Simulation summary

The (100) surface of SrPd2P4 (space group I4/mmm) (10.3 Å film) was studied in DFT (LDA), where its density of states N(E) averaged over approximately EF ± 0.2 eV equals 0.181 states/eV per atom. Within DFT-PBEsol, a (100) film of W3MoC4 (about 7 Å thick ({11-20} on the underlying hexagonal axes), with Nb for the outermost Mo) (remark: doubtful) is found to have a density of states N(E) averaged over approximately EF ± 0.2 eV of 0.468 states/eV per atom. Within DFT-PBEsol, the (100) face of Ni2CeGe2 (space group I4/mmm) (6.1 Å thick film) is found to have a density of states N(E) averaged over approximately EF ± 0.2 eV of 2.512 states/eV per atom, a spin polarisation near the Fermi level of 58.30 % and a largest on-site spin moment of 0.702 μ_B. The (110) surface of MgHf2Zr (space group P4mm) (8.8 Å film) was studied in DFT-PBEsol, where its density of states N(E) averaged over approximately EF ± 0.2 eV equals 1.041 states/eV per atom. Within HSE03, the (001) face of AuMoV2 (space group P4/nmm) (12.3 Å thick film) is found to have a density of states N(E) averaged over approximately EF ± 0.2 eV of 0.608 states/eV per atom. V2ZrTe6 (space group C2/m) was studied in r2SCAN+D3(BJ), where its density of states N(E) averaged over approximately EF ± 0.2 eV equals 0.533 states/eV per atom, its spin polarisation near the Fermi level equals 48.93 % and its largest on-site spin moment equals 1.818 μ_B. The (001) surface of DyAgTe2 (space group P-421m) (4.7 Å film) was studied in DFT-PBEsol (remark: doubtful), where its density of states N(E) averaged over approximately EF ± 0.2 eV equals 2.093 states/eV per atom. Within DFT (LDA), the (10-10) surface of Fe2Co3Ga (space group P-3m1) (3.4 Å film) is found to have a density of states N(E) averaged over approximately EF ± 0.2 eV of 1.130 states/eV per atom, a spin polarisation near the Fermi level of -55.50 % and a largest on-site spin moment of 2.898 μ_B. Within DFT (r2SCAN), the (010) face of GaZn5Ca6 (space group Cmmm) (15.3 Å thick film) is found to have a density of states N(E) averaged over approximately EF ± 0.2 eV of 0.683 states/eV per atom. The (010) face of Ni2CoMo3Si3 (space group Imm2) (4.0 Å thick film) was studied in MS-B86bl, where its density of states N(E) averaged over approximately EF ± 0.2 eV equals 0.614 states/eV per atom. The (100) face of CuTiHf (space group P4/nmm) (7.6 Å thick film) was studied in optB88-vdW, where its density of states N(E) averaged over approximately EF ± 0.2 eV equals 1.188 states/eV per atom. Within hybrid DFT (HSE06), CmPd3 (space group Pm-3m) (remark: not the ground state) is found to have a density of states N(E) averaged over approximately EF ± 0.2 eV of 0.204 states/eV per atom, a spin polarisation near the Fermi level of -1.68 % and a largest on-site spin moment of 6.808 μ_B. The (11-20) face of TcCs2F6 (space group P-3m1) (12.4 Å thick film) was studied in HSE12s (remark: doubtful: the average over energy may be far from the value at the Fermi level itself, and can even change the other way), where its density of states N(E) averaged over approximately EF ± 0.2 eV equals 0.615 states/eV per atom. Ni2PdPtFe2 (space group P4/mmm) was studied in DFT (r2SCAN), where its density of states N(E) averaged over approximately EF ± 0.2 eV equals 0.929 states/eV per atom, its spin polarisation near the Fermi level equals -65.42 % and its largest on-site spin moment equals 3.180 μ_B. Within DFT-PBEsol, a thin (100)-oriented layer of NiScC2 (approx. thickness 8 Å, Fe instead of the outermost Ni) is found to have a density of states N(E) averaged over approximately EF ± 0.2 eV of 0.477 states/eV per atom, a spin polarisation near the Fermi level of -6.81 % and a largest on-site spin moment of 1.536 μ_B. The (100) face of Ta4CS5 (space group C2/m) (21.9 Å thick film) was studied in DFT (r2SCAN), where its density of states N(E) averaged over approximately EF ± 0.2 eV equals 0.221 states/eV per atom. The (11-20) face of FeYGe2 (space group R-3m) (6.0 Å thick film) was studied in hybrid DFT (HSE06) (remark: not the ground state), where its density of states N(E) averaged over approximately EF ± 0.2 eV equals 0.343 states/eV per atom, its spin polarisation near the Fermi level equals 20.03 % and its largest on-site spin moment equals 2.891 μ_B. A (10-10) film of SrMgAg2Ga2 (about 12 Å thick, with Au for the outermost Ag) was studied in DFT (r2SCAN) (remark: doubtful), where its density of states N(E) averaged over approximately EF ± 0.2 eV equals 0.486 states/eV per atom. Within BEEF-vdW, In2Pd2Sc (space group P-3m1) is found to have a density of states N(E) averaged over approximately EF ± 0.2 eV of 0.383 states/eV per atom. Within DFT-PBEsol, the (001) surface of RuNi5 (space group Pmmn) (10.0 Å film) is found to have a density of states N(E) averaged over approximately EF ± 0.2 eV of 1.627 states/eV per atom, a spin polarisation near the Fermi level of -33.58 % and a largest on-site spin moment of 1.547 μ_B. The (100) surface of Ru3RhAl4 (space group I4/mmm) (4.2 Å film) was studied in DFT-PBEsol, where its density of states N(E) averaged over approximately EF ± 0.2 eV equals 1.321 states/eV per atom. The (0001) face of In2Cu3 (space group P-3m1) (5.4 Å thick film) was studied in r2SCAN+rVV10 (remark: doubtful), where its density of states N(E) averaged over approximately EF ± 0.2 eV equals 0.413 states/eV per atom. The (100) face of AuCoBaP (space group P4/nmm) (3.8 Å thick film) was studied in BEEF-vdW, where its density of states N(E) averaged over approximately EF ± 0.2 eV equals 0.399 states/eV per atom and its largest on-site spin moment equals 0.000 μ_B. Within optB88-vdW, an ultrathin sheet of HfSbSe4 (space group C2/m) (2 ML) is found to have a density of states N(E) averaged over approximately EF ± 0.2 eV of 0.429 states/eV per atom.